First-principles data

Calculations on gaseous PtCl2(PMe3)⁻ (doublet, anion of: dichloro(trimethylphosphine)platinum) with ωB97X-D3(BJ) yield a highest Hirshfeld spin population among the chlorine atoms of 0.18 and a trimethylphosphine ligand spin population (Hirshfeld analysis) of 0.07.
With ωB97X-D3(BJ), we obtain for gaseous WCl4(OiPr)2⁺ (doublet, cation of: tetrachlorodiisopropoxotungsten) (remark: the ion is at best metastable) a highest Hirshfeld spin population among the chlorine atoms of 0.50 and a Hirshfeld spin population on each isopropoxo ligand of 0.00.